Calculations on Ta2W3TiC6 (P4mm) with PET-OMat-S (machine-learned potential) yield a volume of 10.7 Å³ per atom.